Calculated properties

At the DD-RSH-CAM level, a potassium interstitial in tellurantimony (antimony telluride) shows a r_min(K–Te), charge state q = +1 of 3.15 Å. According to r2SCAN+rVV10, potassium incorporated on the molybdenum sublattice in 2H-molybdenum ditelluride has a r_min(K–Te), charge state q = +1 of 2.98 Å, a distance of the K atom from the lattice site, charge +1 of 0.33 Å, a r_min(K–Te), charge state q = 0 of 2.98 Å, a distance of the K atom from the lattice site, charge 0 of 0.34 Å, a r_min(K–Te), charge state q = -1 of 3.00 Å and a distance of the K atom from the lattice site, charge -1 of 0.17 Å.